compound & symmetry & method & electric field gradient V$_{zz}$ at the Cl site [10²¹ V/m²] & η$_Q$(Cl) & NQR frequency ν(³⁵Cl) [MHz] & magnitude of the quadrupole coupling constant (QCC) of ³⁵Cl [MHz] \\
\hline
GaBr$_3$Cl$_6$ & R32 & r2SCAN meta-GGA & -21.21 & 0.92 & 23.70 & 41.91 \\